Simulation summary

crystal & space group & case & functional & result \\
\hline
calcium copper oxide Ca2CuO3 & Immm & tellurium substituting for calcium, substituted fraction x = 1/10 & DFT-r2SCAN & lattice constant a 3.262 Å; lattice constant b 3.710 Å; lattice constant c 12.65 Å; mean distance from the doped site to its 7 nearest neighbours 2.410 Å; change in volume per atom 2.929 % \\
magnesium tin zinc oxide MgSn3Zn4O8 & Pm & - & r²SCAN+D3(BJ) & lattice constant a 6.740 Å; lattice constant b 4.120 Å; lattice constant c 8.951 Å \\
strontium tin germanide Sr2SnGe2 & P4/mbm & - & DFT-r2SCAN & lattice constant a 7.655 Å; lattice constant c 4.739 Å \\
intermetallic Sr2CaZn3Sn4 & C222 & lanthanum substituting for strontium, substituted fraction x = 1/6 & DFT-r2SCAN & lattice constant a 6.662 Å; lattice constant b 6.680 Å; lattice constant c 11.93 Å; mean distance from the doped site to its 16 nearest neighbours 3.684 Å; change in volume per atom -0.619 % \\
intermetallic MnCo4Ni8 & C2/m & - & DFT-r2SCAN & lattice constant a 7.872 Å; lattice constant b 3.470 Å; lattice constant c 10.30 Å; density 8.995 g/cm³; mean distance to the nearest neighbour 2.449 Å; β of the conventional cell 94.09 ° \\
intermetallic Sr5Tl3 & Fmmm & - & DFT-r2SCAN & lattice constant a 12.48 Å; lattice constant b 12.48 Å; lattice constant c 16.17 Å \\
YGaF6 & Fm-3m & - & DFT-HSE06 & lattice constant a 8.121 Å; density 3.381 g/cm³; mean distance to the nearest neighbour 1.926 Å; shortest distance between two atoms 1.891 Å \\
cubic MgO2 & - & aluminum substituting for magnesium, substituted fraction x = 1/16 & DFT-r2SCAN & lattice constant a 4.823 Å; mean distance from the doped site to its 6 nearest neighbours 1.929 Å; change in volume per atom -0.670 % \\